wurtzite aluminum nitride in P63mc, defect pair of a C dopant on a N site and a B dopant on an Al site (CN–BAl), charge 0, C1 but nearly Cs symmetry, atom: the defect's B, with 1 C and 3 N as neighbours; r2SCAN; single-atom (Einstein) wavenumber (stiffest axis, with all other atoms held): 752 cm-1; single-atom (Einstein) wavenumber (middle axis, with all other atoms held): 554 cm-1; single-atom (Einstein) wavenumber (softest axis, with all other atoms held): 511 cm-1